* Sb_Ta in TaSi$_{2}$(10-12) (Si-terminated, site depth 1.2 Å), Sb relaxes off the site: rev-vdW-DF2 signed vertical distance of Sb above the clean slab's top atoms 0.26 angstrom, off-site displacement of Sb 1.72 angstrom, shortest Sb–Si distance 2.66 angstrom, shortest Sb–Ta distance 2.98 angstrom, Bader charge on Sb 0.01 e, maximum relaxation distance of any host atom 0.99 angstrom
* single antimony atom substituted into the copper lattice 2.5 Å beneath the (110) face: rev-vdW-DF2 signed vertical distance of Sb above the clean slab's top atoms -2.43 angstrom, off-site displacement of Sb 0.05 angstrom, shortest Sb–Cu distance 2.61 angstrom, Bader charge on Sb 0.19 e, maximum relaxation distance of any host atom 0.24 angstrom
* Sb_Al in γ-TiAl(110) (Al termination, depth 2.7 Å), indices of the four-atom cell: rev-vdW-DF2 signed vertical distance of Sb above the clean slab's top atoms -2.71 angstrom, off-site displacement of Sb 0.03 angstrom, shortest Sb–Al distance 2.83 angstrom, shortest Sb–Ti distance 2.89 angstrom, Bader charge on Sb -1.52 e, maximum relaxation distance of any host atom 0.12 angstrom
* single Sb_Al defect in the first atomic layer of IrAl(110) (Al/Ir termination): rev-vdW-DF2 signed vertical distance of Sb above the clean slab's top atoms 0.69 angstrom, off-site displacement of Sb 0.69 angstrom, shortest Sb–Ir distance 2.74 angstrom, shortest Sb–Al distance 3.17 angstrom, Bader charge on Sb 0.44 e, maximum relaxation distance of any host atom 0.10 angstrom
* Sb_Si in NbSi$_{2}$(10-12) (Si termination, depth 1.9 Å): rev-vdW-DF2 signed vertical distance of Sb above the clean slab's top atoms -1.76 angstrom, off-site displacement of Sb 0.15 angstrom, shortest Sb–Nb distance 2.66 angstrom, shortest Sb–Si distance 2.68 angstrom, Bader charge on Sb -0.37 e, maximum relaxation distance of any host atom 0.47 angstrom
* W(110) with one top-layer W atom replaced by Sb: rev-vdW-DF2 signed vertical distance of Sb above the clean slab's top atoms 0.59 angstrom, off-site displacement of Sb 0.59 angstrom, shortest Sb–W distance 2.86 angstrom, Bader charge on Sb -0.30 e, maximum relaxation distance of any host atom 0.07 angstrom